HSE06 run on Ac₂NiMnO₆ (actinium nickel manganese oxide) (space group R-3) finished: net magnetic moment μ = 0.50 μB/atom
r²SCAN+U run on NaFe₂OF₅ (space group Imm2) finished: calculated Eg^dir = 3.15 eV